Simulation summary

CoSi2 (space group Fm-3m, No. 225), free-standing [110] NW (diameter 1.01 nm), 24 atoms per repeat, as Co8Si16 | r²SCAN (remark: magnetic here, unlike the bulk, perhaps spuriously) | mean change in bond length on relaxing from the ideal cut: -1.4 % | largest distance between nuclei across the wire: 9.2 Å
amorphous InGaZnO4 (cooled at 270 K/ps), Zn atom (bonded to 3 O; 2.97 Å from the defect) at interstitial H (charge +1; as a hydroxyl; nearest metals Ga at 2.5 Å, In at 2.7 Å, Zn at 3.0 Å, In at 3.2 Å and Ga at 3.6 Å) | r²SCAN (remark: not checked against measurements; a learned potential made the glass; without the cell's charged background, about 0.2 eV higher per unit of positive charge; with the core hole its sign may differ) | initial-state Zn 1s binding-energy shift (relative to its element's mean in the defect-free film): 0.35 eV | initial-state Zn 1s binding-energy shift (relative to the same atom without the defect): -0.07 eV